With PBEsol, we obtain for the (11-20) face of SbAs (R3m) (18.3 Å slab) a vacuum work function of 4.50 eV.